Relaxed structures from a DFT study of these cases:
- MoO2Cl2 adsorbed on a full inhibitor layer of butanethiol (bound by BuSH → C4H9S* + ½ H2; 5.7 per nm²) on bare Ir(111)
- the reaction [C4H9S]* + MoO2Cl2 → Cl* + [C4H9S]MoO2Cl at a full inhibitor layer of butanethiol (bound by BuSH → C4H9S* + ½ H2; 5.7 per nm²) on bare Ir(111)
- MoO2Cl2 adsorbed on a full inhibitor layer of butanethiol (bound by BuSH → C4H9S* + ½ H2; 5.7 per nm²), less one molecule per cell, on bare Ir(111)
- the reaction [C4H9S]* + MoO2Cl2 → Cl* + [C4H9S]MoO2Cl at a full inhibitor layer of butanethiol (bound by BuSH → C4H9S* + ½ H2; 5.7 per nm²), less one molecule per cell, on bare Ir(111)
- the reaction MoO2Cl2 → MoO2Cl* + Cl* at a full inhibitor layer of butanethiol (bound by BuSH → C4H9S* + ½ H2; 5.7 per nm²), less one molecule per cell, on bare Ir(111)

They can include metastable forms and reference structures, such as a clean host or a free molecule. Learned potentials proposed many of the starting structures, and made any amorphous part.

A slab (C32H72Ir100S8), relaxed in r2SCAN+rVV10 with the first 50 atoms held:
212
Lattice="13.5546 0 0 -6.7773 11.7386 0 0 0 27.5" pbc="T T F"
Ir 0 1.565 6
Ir 2.711 1.565 6
Ir 5.422 1.565 6
Ir 8.133 1.565 6
Ir 10.844 1.565 6
Ir -1.355 3.913 6
Ir 1.356 3.913 6
Ir 4.066 3.913 6
Ir 6.777 3.913 6
Ir 9.488 3.913 6
Ir -2.711 6.261 6
Ir 0 6.261 6
Ir 2.711 6.261 6
Ir 5.422 6.261 6
Ir 8.133 6.261 6
Ir -4.066 8.608 6
Ir -1.355 8.608 6
Ir 1.356 8.608 6
Ir 4.066 8.608 6
Ir 6.777 8.608 6
Ir -5.422 10.956 6
Ir -2.711 10.956 6
Ir 0 10.956 6
Ir 2.711 10.956 6
Ir 5.422 10.956 6
Ir 1.355 0.783 8.213
Ir 4.066 0.783 8.213
Ir 6.777 0.783 8.213
Ir 9.488 0.783 8.213
Ir 12.199 0.783 8.213
Ir 0 3.13 8.213
Ir 2.711 3.13 8.213
Ir 5.422 3.13 8.213
Ir 8.133 3.13 8.213
Ir 10.844 3.13 8.213
Ir -1.356 5.478 8.213
Ir 1.355 5.478 8.213
Ir 4.066 5.478 8.213
Ir 6.777 5.478 8.213
Ir 9.488 5.478 8.213
Ir -2.711 7.826 8.213
Ir 0 7.826 8.213
Ir 2.711 7.826 8.213
Ir 5.422 7.826 8.213
Ir 8.133 7.826 8.213
Ir -4.066 10.174 8.213
Ir -1.355 10.174 8.213
Ir 1.355 10.174 8.213
Ir 4.066 10.174 8.213
Ir 6.777 10.174 8.213
Ir -0.002 0.005 10.383
Ir 2.721 0.012 10.41
Ir 5.426 0.013 10.431
Ir 8.135 0.006 10.371
Ir 4.072 2.346 10.384
Ir 6.787 2.349 10.384
Ir 9.505 2.344 10.409
Ir 12.197 2.348 10.376
Ir 1.362 2.353 10.385
Ir -2.702 4.689 10.373
Ir 0.018 4.701 10.421
Ir 2.718 4.705 10.395
Ir 5.444 4.69 10.384
Ir 8.136 4.706 10.448
Ir -4.063 7.044 10.382
Ir -1.348 7.043 10.388
Ir 1.368 7.046 10.39
Ir 6.788 7.043 10.387
Ir 4.074 7.05 10.372
Ir -5.408 9.395 10.382
Ir -2.707 9.387 10.436
Ir 0 9.398 10.404
Ir 2.721 9.394 10.407
Ir 5.417 9.402 10.418
Ir 10.831 0.015 10.458
Ir 0.011 1.559 12.523
Ir 8.14 1.562 12.531
Ir -1.318 3.929 12.548
Ir 4.079 3.944 12.502
Ir -2.709 6.243 12.515
Ir 5.461 6.246 12.55
Ir 1.352 8.605 12.512
Ir 6.761 8.652 12.517
Ir 2.692 1.549 12.644
Ir 1.327 3.912 12.649
Ir 6.776 3.919 12.636
Ir 9.499 3.921 12.603
Ir -0.006 6.242 12.638
Ir 2.726 6.253 12.621
Ir 4.077 8.595 12.65
Ir 2.668 10.929 12.641
Ir 5.429 10.931 12.633
Ir -5.41 10.957 12.556
Ir -2.725 10.959 12.574
Ir -0.043 10.955 12.621
Ir 5.403 1.575 12.662
Ir 8.136 6.263 12.664
Ir -4.078 8.624 12.667
Ir -1.383 8.587 12.669
Ir 10.838 1.538 12.941
S 3.88 7.117 14.414
S 1.237 11.42 14.444
S 6.315 2.696 14.539
S 2.301 2.902 14.484
S 10.545 3.257 14.508
S -0.491 7.467 14.525
S 11.974 0.294 14.608
S 8.794 7.471 14.569
H -2.51 6.203 15.079
H 6.528 8.225 15.12
H 0.409 1.642 15.386
H 4.318 3.772 15.394
H 7.773 9.455 15.421
H 3.71 10.3 15.368
H 2.442 0.2 15.487
H 2.005 8.154 15.494
C -1.617 6.517 15.629
C 7.521 8.399 15.552
H 0.174 9.6 15.638
H 8.833 2.033 15.736
C 5.348 3.693 15.742
H 5.795 4.687 15.714
C 1.352 2.014 15.788
H 1.511 5.811 15.787
C 4.086 11.212 15.831
H -1.047 5.615 15.876
C 2.802 7.507 15.856
C 0.839 10.407 15.945
H 10.026 0.154 16.003
C 9.438 2.917 15.952
H 8.771 3.785 15.982
C 2.251 0.904 16.307
H 1.776 9.989 16.313
C 2.25 6.24 16.474
H 6.071 0.008 16.598
H 3.228 1.327 16.572
H 1.144 2.769 16.555
H 3.046 5.496 16.571
H 3.445 8.054 16.554
H -2.609 8.166 16.568
H 7.586 5.849 16.678
H 5.992 6.539 16.904
C -1.96 7.331 16.859
H 5.595 10.162 16.932
H 5.206 1.989 17.048
C 7.584 7.971 17.01
C 0.217 11.309 16.992
C 5.413 3.062 17.125
C 4.856 10.951 17.111
H 7.67 0.41 17.198
H 10.86 1.882 17.195
C 10.272 2.806 17.214
H 11 3.625 17.239
H -6.004 11.376 17.209
C 7.025 6.581 17.273
H -1.045 7.776 17.264
H -3.783 10.184 17.265
H 12.203 0.106 17.39
H 8.62 8.026 17.36
C 1.689 0.155 17.507
H 6.427 3.145 17.535
H 3.404 3.578 17.631
H 9.962 6.129 17.587
H 7.027 8.703 17.61
H 0.171 4.916 17.734
H 0.918 7.348 17.743
C 1.627 6.518 17.839
C -2.624 6.496 17.948
H 3.352 9.689 18.017
C -4.084 10.885 18.049
C 4.399 3.696 18.072
H 4.578 4.776 18.131
H -2.012 5.608 18.137
H -0.92 9.886 18.139
H 1.405 0.862 18.296
C -0.068 10.556 18.292
C 3.956 10.564 18.281
H 8.663 2.066 18.445
C 0.922 5.303 18.428
H -3.178 11.384 18.405
C 9.423 2.856 18.48
H 8.873 3.804 18.501
H 2.407 6.864 18.529
H 0.788 9.915 18.536
H 3.243 11.377 18.468
H 1.629 4.495 18.628
C 7.073 6.209 18.748
H 6.709 5.195 18.926
H -4.498 10.308 18.879
H 8.094 6.269 19.133
H -3.413 8.157 19.109
H 5.636 0.463 19.203
C -2.789 7.271 19.249
H 6.459 6.891 19.344
H 4.108 2.042 19.441
H 0.418 5.544 19.367
H 5.433 9.424 19.381
C 4.41 3.092 19.468
C 4.76 10.27 19.54
C -0.345 11.499 19.454
H -1.817 7.611 19.616
H 7.32 0.351 19.696
H 10.798 1.761 19.749
C 10.262 2.714 19.742
H 11.008 3.511 19.804
H 5.377 11.129 19.817
H 5.407 3.137 19.915
H -3.245 6.659 20.031
H 3.721 3.615 20.135
H 4.116 10.031 20.388
H -0.646 10.959 20.353
H 9.648 2.758 20.643

A slab (C32Cl2H72Ir100MoO2S8), relaxed in r2SCAN+rVV10 with the first 50 atoms held:
217
Lattice="13.5546 0 0 -6.7773 11.7386 0 0 0 27.5" pbc="T T F"
Ir 0 1.565 6
Ir 2.711 1.565 6
Ir 5.422 1.565 6
Ir 8.133 1.565 6
Ir 10.844 1.565 6
Ir -1.355 3.913 6
Ir 1.356 3.913 6
Ir 4.066 3.913 6
Ir 6.777 3.913 6
Ir 9.488 3.913 6
Ir -2.711 6.261 6
Ir 0 6.261 6
Ir 2.711 6.261 6
Ir 5.422 6.261 6
Ir 8.133 6.261 6
Ir -4.066 8.608 6
Ir -1.355 8.608 6
Ir 1.356 8.608 6
Ir 4.066 8.608 6
Ir 6.777 8.608 6
Ir -5.422 10.956 6
Ir -2.711 10.956 6
Ir 0 10.956 6
Ir 2.711 10.956 6
Ir 5.422 10.956 6
Ir 1.355 0.783 8.213
Ir 4.066 0.783 8.213
Ir 6.777 0.783 8.213
Ir 9.488 0.783 8.213
Ir 12.199 0.783 8.213
Ir 0 3.13 8.213
Ir 2.711 3.13 8.213
Ir 5.422 3.13 8.213
Ir 8.133 3.13 8.213
Ir 10.844 3.13 8.213
Ir -1.356 5.478 8.213
Ir 1.355 5.478 8.213
Ir 4.066 5.478 8.213
Ir 6.777 5.478 8.213
Ir 9.488 5.478 8.213
Ir -2.711 7.826 8.213
Ir 0 7.826 8.213
Ir 2.711 7.826 8.213
Ir 5.422 7.826 8.213
Ir 8.133 7.826 8.213
Ir -4.066 10.174 8.213
Ir -1.355 10.174 8.213
Ir 1.355 10.174 8.213
Ir 4.066 10.174 8.213
Ir 6.777 10.174 8.213
Ir 5.417 0.005 10.443
Ir 8.136 0.004 10.358
Ir 10.835 0.007 10.42
Ir 4.074 2.341 10.391
Ir 6.787 2.349 10.389
Ir 9.501 2.339 10.429
Ir -1.356 2.352 10.376
Ir 1.362 2.356 10.39
Ir -2.71 4.697 10.374
Ir 0.008 4.708 10.42
Ir 2.721 4.712 10.399
Ir 5.437 4.692 10.382
Ir -1.351 7.044 10.387
Ir 1.363 7.044 10.385
Ir 4.078 7.046 10.374
Ir -4.065 7.051 10.382
Ir 6.801 7.052 10.422
Ir -5.415 9.398 10.4
Ir -2.708 9.4 10.423
Ir 0.005 9.399 10.389
Ir 2.721 9.387 10.395
Ir 5.433 9.388 10.431
Ir -6.758 11.731 10.393
Ir 2.72 0.001 10.463
Ir 8.128 4.702 10.452
Ir 0.008 1.595 12.528
Ir 4.08 3.957 12.519
Ir 5.445 6.228 12.539
Ir -2.729 6.274 12.525
Ir 1.357 8.611 12.502
Ir 8.149 1.548 12.559
Ir 2.685 1.597 12.64
Ir 5.41 1.585 12.636
Ir 1.335 3.946 12.627
Ir 9.482 3.927 12.597
Ir -1.316 3.951 12.559
Ir 2.723 6.265 12.641
Ir -4.046 8.587 12.6
Ir -1.366 8.595 12.603
Ir 4.059 8.584 12.62
Ir 6.718 8.597 12.621
Ir 2.714 10.915 12.616
Ir -5.415 11.013 12.65
Ir -2.678 10.961 12.635
Ir 0.003 10.95 12.588
Ir 5.41 10.958 12.556
Ir 6.759 3.917 12.659
Ir -0.017 6.248 12.658
Ir 8.153 6.244 12.681
Ir 10.834 1.559 12.871
S 1.321 11.59 14.363
S 12.146 0.43 14.464
S 6.282 2.612 14.542
S 2.297 2.987 14.477
S 10.602 3.277 14.454
S 3.698 7.253 14.499
S -0.497 7.589 14.502
O 6.596 8.723 14.69
Mo -5.268 9.301 14.734
O -5.549 11.095 14.696
S 8.555 6.571 14.964
Cl -2.71 10.674 15.006
H 6.196 6.298 15.262
H -2.154 6.034 15.354
H -2.662 7.736 15.442
H 2.387 9.022 15.441
H 0.845 1.427 15.607
C -1.845 7.044 15.636
H 4.973 10.104 15.576
H 0.227 3.104 15.683
H 7.134 4.881 15.737
H 1.648 7.441 15.731
H 0.241 9.925 15.725
C 1.108 2.466 15.799
H 4.81 4.103 15.816
C 7.068 5.966 15.831
C 2.582 7.999 15.768
H 9.806 1.562 15.936
H 4.339 2.395 15.888
H 8.676 2.927 15.857
C 5.182 3.084 15.941
C 0.468 10.979 15.908
C 4.73 11.129 15.868
H 3.646 11.248 15.909
H -0.477 11.526 15.879
C 9.727 2.649 15.963
H 0.401 5.972 16.842
H 6.531 11.55 16.931
C 1.799 2.648 17.14
H 11.481 3.075 17.115
H 4.016 5.944 17.145
C -1.395 7.136 17.08
C 3.221 7.941 17.141
H 4.214 8.398 17.11
Cl -4.894 9.354 17.101
C 5.454 11.566 17.127
H 2.591 1.897 17.229
H 6.448 1.89 17.201
C 5.974 2.879 17.225
C 10.4 3.252 17.18
H 2.288 3.63 17.18
H 10.263 4.339 17.168
H -0.923 8.112 17.248
H 2.149 10.63 17.21
C 1.228 11.219 17.192
H 8.302 0.532 17.265
H 6.79 3.605 17.283
C 6.951 6.402 17.282
H 6.735 7.474 17.318
H 11.965 0.866 17.358
H -0.983 5.062 17.392
C -0.463 6.017 17.516
H 6.076 5.889 17.702
H 2.356 6.048 17.69
C 3.327 6.547 17.747
H 9.045 6.559 17.716
H -2.295 7.132 17.709
H 2.615 8.566 17.813
H 5.534 9.67 18.121
H 0.072 3.283 18.248
H 8.333 5.022 18.184
C 8.156 6.104 18.162
H 0.34 1.552 18.273
C 0.849 2.515 18.325
H 0.03 9.818 18.308
C 5.171 10.68 18.336
H 4.518 3.907 18.43
C 0.377 10.852 18.407
H -0.528 11.471 18.415
H 10.081 1.598 18.519
H 4.395 2.164 18.493
C 9.883 2.676 18.495
H 8.794 2.788 18.546
C 5.112 2.989 18.477
H 4.09 10.601 18.498
C -0.009 6.185 18.958
H 0.527 7.13 19.089
C 3.792 6.615 19.196
H 0.653 5.38 19.281
H 4.751 7.132 19.276
H 6.934 11.217 19.47
H 3.909 5.625 19.641
H -0.87 6.201 19.633
C 7.967 6.634 19.577
H 7.834 7.718 19.557
C 5.849 11.194 19.598
C 1.568 2.633 19.662
H 11.619 3.218 19.674
C 10.534 3.349 19.696
H 2.123 3.573 19.733
H 10.331 4.423 19.693
H 2.008 10.35 19.746
C 1.142 11.016 19.714
H 8.288 0.3 19.828
H 12.293 0.469 19.843
H 2.284 1.818 19.792
H 6.532 2.054 19.823
C 5.946 2.974 19.75
H 6.645 3.815 19.771
H 3.068 7.166 19.804
H 7.083 6.195 20.049
H 8.828 6.414 20.212
H 0.866 2.595 20.497
H 5.627 10.554 20.455
H 10.164 2.939 20.637
H 5.318 3.039 20.642
H 0.513 10.788 20.576

A slab (C32Cl2H72Ir100MoO2S8), relaxed in r2SCAN+rVV10 with the first 50 atoms held:
217
Lattice="13.5546 0 0 -6.7773 11.7386 0 0 0 27.5" pbc="T T F"
Ir 0 1.565 6
Ir 2.711 1.565 6
Ir 5.422 1.565 6
Ir 8.133 1.565 6
Ir 10.844 1.565 6
Ir -1.355 3.913 6
Ir 1.356 3.913 6
Ir 4.066 3.913 6
Ir 6.777 3.913 6
Ir 9.488 3.913 6
Ir -2.711 6.261 6
Ir 0 6.261 6
Ir 2.711 6.261 6
Ir 5.422 6.261 6
Ir 8.133 6.261 6
Ir -4.066 8.608 6
Ir -1.355 8.608 6
Ir 1.356 8.608 6
Ir 4.066 8.608 6
Ir 6.777 8.608 6
Ir -5.422 10.956 6
Ir -2.711 10.956 6
Ir 0 10.956 6
Ir 2.711 10.956 6
Ir 5.422 10.956 6
Ir 1.355 0.783 8.213
Ir 4.066 0.783 8.213
Ir 6.777 0.783 8.213
Ir 9.488 0.783 8.213
Ir 12.199 0.783 8.213
Ir 0 3.13 8.213
Ir 2.711 3.13 8.213
Ir 5.422 3.13 8.213
Ir 8.133 3.13 8.213
Ir 10.844 3.13 8.213
Ir -1.356 5.478 8.213
Ir 1.355 5.478 8.213
Ir 4.066 5.478 8.213
Ir 6.777 5.478 8.213
Ir 9.488 5.478 8.213
Ir -2.711 7.826 8.213
Ir 0 7.826 8.213
Ir 2.711 7.826 8.213
Ir 5.422 7.826 8.213
Ir 8.133 7.826 8.213
Ir -4.066 10.174 8.213
Ir -1.355 10.174 8.213
Ir 1.355 10.174 8.213
Ir 4.066 10.174 8.213
Ir 6.777 10.174 8.213
Ir 5.418 0.004 10.445
Ir 8.136 0.007 10.365
Ir 10.834 0.013 10.437
Ir 4.076 2.341 10.386
Ir 9.506 2.344 10.406
Ir -1.357 2.35 10.374
Ir 1.367 2.35 10.383
Ir 6.786 2.352 10.377
Ir -2.707 4.694 10.372
Ir 0.011 4.698 10.411
Ir 2.722 4.702 10.388
Ir 5.442 4.693 10.386
Ir -1.349 7.041 10.384
Ir 1.37 7.046 10.382
Ir 4.079 7.048 10.367
Ir -4.062 7.052 10.381
Ir 6.799 7.051 10.434
Ir -5.417 9.397 10.403
Ir -2.703 9.399 10.428
Ir 0 9.396 10.4
Ir 2.719 9.393 10.398
Ir 5.429 9.393 10.44
Ir -6.759 11.731 10.406
Ir 8.131 4.708 10.451
Ir -4.055 11.735 10.464
Ir 0.001 1.595 12.516
Ir 8.146 1.569 12.524
Ir 4.083 3.947 12.51
Ir 5.446 6.234 12.55
Ir -2.727 6.268 12.52
Ir 1.354 8.605 12.504
Ir 2.695 1.594 12.632
Ir 5.426 1.588 12.637
Ir -1.316 3.937 12.551
Ir 1.333 3.93 12.632
Ir 9.492 3.92 12.593
Ir 0.004 6.235 12.616
Ir 2.718 6.251 12.608
Ir -4.042 8.593 12.601
Ir -1.375 8.565 12.639
Ir 4.045 8.597 12.625
Ir 6.722 8.608 12.626
Ir 2.678 10.933 12.635
Ir -2.671 10.961 12.637
Ir -0.006 10.959 12.598
Ir 5.391 10.964 12.587
Ir 6.768 3.918 12.656
Ir 8.169 6.249 12.686
Ir -5.423 11.025 12.656
Ir 10.837 1.54 12.928
S 3.823 7.13 14.408
S 6.354 2.596 14.534
S 2.3 2.956 14.477
S 10.589 3.281 14.463
S -0.446 7.463 14.494
S 1.272 11.375 14.451
S 11.958 0.292 14.59
O 6.614 8.769 14.697
Mo -5.246 9.328 14.734
O -5.495 11.128 14.694
S 8.598 6.64 14.979
Cl -2.616 10.687 15.01
H 6.244 6.371 15.15
H -2.379 6.13 15.194
H 0.581 1.464 15.31
H 3.886 10.165 15.384
H 1.863 7.927 15.551
H 0.15 9.585 15.609
C 1.147 2.285 15.746
H 4.877 4.151 15.692
C -1.461 6.476 15.674
H 9.072 1.905 15.758
H 7.133 4.989 15.767
C 7.064 6.075 15.802
C 4.184 11.109 15.843
H 4.42 2.453 15.905
C 5.256 3.15 15.914
H 1.77 5.524 15.938
H -0.829 5.602 15.873
C 2.766 7.418 15.885
C 0.861 10.345 15.93
C 9.615 2.83 15.967
H 0.467 3.106 15.998
H 8.895 3.644 16.076
H 3.295 11.706 16.059
H 1.779 9.876 16.283
H 6.233 0.104 16.529
H 3.357 8.077 16.526
H 2.695 1.066 16.583
C 2.441 6.11 16.579
H 3.352 5.511 16.7
H -2.546 7.988 16.749
H 5.976 10.412 16.806
C 1.98 1.823 16.928
H 11.383 2.06 16.92
C -1.723 7.289 16.925
C 0.266 11.262 16.981
C 10.565 2.753 17.146
H -0.842 7.901 17.145
Cl -4.867 9.437 17.105
C 5.053 10.935 17.074
C 6.015 3.076 17.232
H 6.855 3.773 17.231
C 6.817 6.589 17.208
H 6.625 7.665 17.172
H 7.804 0.237 17.32
H 6.449 2.08 17.35
H 2.553 2.671 17.316
H 11.032 3.733 17.288
H 12.13 0.183 17.439
H 5.887 6.117 17.561
H 0.658 0.318 17.656
H 8.843 6.789 17.83
H 0.905 6.963 17.82
H -1.153 9.906 17.833
H -2.906 5.807 17.945
C 1.804 6.351 17.946
H 4.178 9.154 17.919
C 1.133 1.221 18.041
H 0.79 4.435 18.059
C -2.019 6.417 18.14
H 8.14 5.234 18.239
C 7.934 6.312 18.201
C 4.365 10.191 18.215
C -0.286 10.48 18.169
H 9.517 1.297 18.336
H 0.332 1.92 18.317
H 4.618 4.337 18.282
H -1.191 5.715 18.289
C 9.871 2.329 18.437
C 5.125 3.378 18.436
H 3.383 10.637 18.42
H 4.338 2.621 18.501
H 0.462 9.755 18.514
H 8.977 2.944 18.592
H 2.491 6.943 18.563
C 1.452 5.057 18.668
H 2.347 4.468 18.881
H 2.751 0.158 18.998
H 5.336 0.377 18.99
C 1.961 0.864 19.267
H -3.046 7.959 19.264
H 6.217 9.801 19.257
C -0.693 11.39 19.318
C -2.224 7.251 19.397
H 11.7 1.849 19.497
C 5.225 10.206 19.472
C 10.797 2.447 19.64
H 0.946 5.253 19.616
C 7.622 6.845 19.591
H -1.324 7.83 19.626
H 7.58 7.936 19.573
H 6.944 0.206 19.702
H 2.429 1.75 19.705
C 5.911 3.416 19.74
H 6.687 4.183 19.708
H 11.109 3.484 19.787
H 5.359 11.226 19.84
H 6.398 2.458 19.929
H 1.348 0.394 20.039
H 6.656 6.481 19.952
H -1.124 10.823 20.146
H -2.45 6.627 20.264
H 8.383 6.553 20.318
H 4.782 9.614 20.275
H 10.312 2.108 20.557
H 5.261 3.634 20.59

A slab (C32H72Ir100S8), relaxed in r2SCAN+rVV10 with the first 50 atoms held:
212
Lattice="13.5546 0 0 -6.7773 11.7386 0 0 0 27.5" pbc="T T F"
Ir 0 1.565 6
Ir 2.711 1.565 6
Ir 5.422 1.565 6
Ir 8.133 1.565 6
Ir 10.844 1.565 6
Ir -1.355 3.913 6
Ir 1.356 3.913 6
Ir 4.066 3.913 6
Ir 6.777 3.913 6
Ir 9.488 3.913 6
Ir -2.711 6.261 6
Ir 0 6.261 6
Ir 2.711 6.261 6
Ir 5.422 6.261 6
Ir 8.133 6.261 6
Ir -4.066 8.608 6
Ir -1.355 8.608 6
Ir 1.356 8.608 6
Ir 4.066 8.608 6
Ir 6.777 8.608 6
Ir -5.422 10.956 6
Ir -2.711 10.956 6
Ir 0 10.956 6
Ir 2.711 10.956 6
Ir 5.422 10.956 6
Ir 1.355 0.783 8.213
Ir 4.066 0.783 8.213
Ir 6.777 0.783 8.213
Ir 9.488 0.783 8.213
Ir 12.199 0.783 8.213
Ir 0 3.13 8.213
Ir 2.711 3.13 8.213
Ir 5.422 3.13 8.213
Ir 8.133 3.13 8.213
Ir 10.844 3.13 8.213
Ir -1.356 5.478 8.213
Ir 1.355 5.478 8.213
Ir 4.066 5.478 8.213
Ir 6.777 5.478 8.213
Ir 9.488 5.478 8.213
Ir -2.711 7.826 8.213
Ir 0 7.826 8.213
Ir 2.711 7.826 8.213
Ir 5.422 7.826 8.213
Ir 8.133 7.826 8.213
Ir -4.066 10.174 8.213
Ir -1.355 10.174 8.213
Ir 1.355 10.174 8.213
Ir 4.066 10.174 8.213
Ir 6.777 10.174 8.213
Ir 2.718 0.015 10.413
Ir 5.432 0.021 10.418
Ir 8.142 0.006 10.368
Ir 4.073 2.346 10.383
Ir 9.506 2.341 10.416
Ir 12.197 2.347 10.379
Ir 1.361 2.354 10.385
Ir 6.79 2.35 10.384
Ir -2.702 4.689 10.373
Ir 0.014 4.704 10.423
Ir 2.717 4.705 10.397
Ir 5.44 4.687 10.382
Ir 8.133 4.698 10.445
Ir -4.062 7.045 10.374
Ir -1.345 7.045 10.387
Ir 1.367 7.045 10.39
Ir 6.789 7.047 10.387
Ir 4.077 7.05 10.372
Ir -5.422 9.393 10.387
Ir -2.698 9.395 10.406
Ir 0.007 9.401 10.396
Ir 2.73 9.391 10.409
Ir 6.776 11.735 10.385
Ir 10.839 0.007 10.468
Ir 5.424 9.389 10.462
Ir 0.01 1.558 12.52
Ir 8.146 1.562 12.537
Ir 4.08 3.946 12.508
Ir 5.435 6.231 12.526
Ir -2.727 6.263 12.515
Ir 1.347 8.604 12.508
Ir -4.033 8.652 12.545
Ir 2.696 1.548 12.649
Ir -1.317 3.928 12.554
Ir 1.326 3.916 12.64
Ir 6.775 3.923 12.646
Ir 9.493 3.935 12.608
Ir 2.718 6.254 12.621
Ir 8.159 6.261 12.628
Ir 2.673 10.923 12.637
Ir 5.437 10.931 12.644
Ir -5.402 10.966 12.563
Ir -2.716 10.969 12.565
Ir -0.042 10.958 12.603
Ir 5.412 1.581 12.655
Ir -0.026 6.247 12.657
Ir -1.391 8.605 12.66
Ir 4.067 8.587 12.657
Ir 6.79 8.62 12.668
Ir 10.851 1.521 12.943
S 1.234 11.435 14.419
S 6.295 2.678 14.548
S 2.298 2.929 14.476
S 10.581 3.264 14.479
S 3.73 7.163 14.475
S -0.602 7.485 14.523
S 7.874 7.637 14.494
S 11.95 0.267 14.646
H -2.765 6.42 14.989
H 6.15 6.075 15.085
H 0.551 1.406 15.155
H 4.763 4.353 15.456
H 1.749 8.134 15.478
H 3.867 10.167 15.504
C -1.878 6.686 15.581
H -0.001 9.726 15.617
C 1.247 2.045 15.696
H 1.373 5.739 15.656
C 6.894 6.609 15.674
C 5.187 3.416 15.825
C 2.557 7.507 15.849
H 3.122 11.734 15.844
H 9.139 1.872 15.857
H 4.37 2.706 15.946
H 8.677 3.575 15.88
H -1.405 5.756 15.915
C 0.689 10.507 15.938
C 4.06 11.18 15.863
H 2.88 0.686 15.985
C 9.523 2.889 15.955
H 7.632 5.885 16.033
H 0.677 2.804 16.241
H 5.986 0.267 16.363
C 2.038 6.191 16.401
H 5.816 8.309 16.429
H -2.942 8.357 16.421
H 1.574 10.055 16.39
H 2.87 5.486 16.524
C 2.152 1.228 16.604
H 3.142 8.056 16.596
C -2.218 7.601 16.748
C 6.283 7.394 16.818
H -5.881 11.245 16.765
C 0.044 11.512 16.875
H 6.74 4.327 17.017
H 7.545 0.564 17.111
C 5.944 3.584 17.132
H -1.316 8.145 17.052
H 11.255 2.503 17.169
C 10.354 3.128 17.2
H 10.709 4.163 17.193
H 5.467 6.793 17.243
H 2.722 1.895 17.263
H 5.582 10.644 17.297
C 4.659 11.228 17.258
C 1.375 0.222 17.443
H 6.441 2.643 17.394
H 11.722 0.521 17.493
H 8.065 8.377 17.511
H 0.022 4.628 17.556
H 0.508 7.088 17.623
H 9.883 6.309 17.674
C 1.318 6.358 17.735
C 7.284 7.724 17.917
H -1.28 10.201 17.949
H -3.696 10.714 17.904
H 0.566 0.732 17.979
H 4.473 4.906 17.992
C -2.745 6.825 17.95
H 2.684 11.15 18.11
H -2.021 6.041 18.199
H 7.787 6.797 18.216
H 3.565 9.641 18.234
C -0.45 10.877 18.172
C 5.028 4.006 18.278
C 0.761 5.037 18.251
C 3.675 10.729 18.318
H 4.275 3.227 18.443
H 1.558 4.295 18.357
C -4.506 11.229 18.429
H 9.303 1.812 18.543
C 9.586 2.87 18.492
H 8.648 3.435 18.476
H 2.011 6.781 18.473
H 0.344 10.258 18.607
H 5.115 0.84 18.745
H 6.189 9.322 18.876
H -3.678 8.507 18.957
H -5.062 10.487 19.004
H 2.728 0.187 19.137
C 6.637 8.361 19.134
C 5.883 0.192 19.178
H 0.276 5.152 19.223
C -2.974 7.702 19.173
H 6.529 5.066 19.427
H 6.724 0.827 19.47
H 5.841 7.724 19.531
H -2.037 8.162 19.499
C 5.799 4.264 19.566
H 11.364 2.747 19.733
C 10.398 3.259 19.721
H 10.599 4.333 19.726
C 4.082 11.107 19.737
H 10.88 0.453 19.853
H 6.345 3.371 19.879
H 7.358 8.533 19.935
H -3.373 7.125 20.011
H 5.076 10.732 19.987
H -1.308 11.481 20.082
H 5.136 4.554 20.383
H 3.381 10.705 20.471
H 9.876 3.011 20.647
